Task: estimate the PBEsol result for orthorhombic Mo₇C₆ [Imm2].
Answer: density 8.94 g/cm³, energy above competing phases 136 meV/atom and states at Fermi level 0.41 per eV per atom

Task: estimate the r2SCAN+U result for monoclinic Ba₈Cu₄(BO₄)(AsO₄)₆(ClO₄) [Pm].
Answer: density 4.44 g/cm³

Task: estimate the RPBE result for the (001) triclinic W₅TcAs₁₂ surface [P1̄].
Answer: adsorption energy of H by RPBE -0.11 eV and adsorption energy of OH by RPBE 0.26 eV

Task: estimate the r²SCAN result for monoclinic Li₂CaMgAl₂N₄ [Pc].
Answer: formation energy -1.12 eV per atom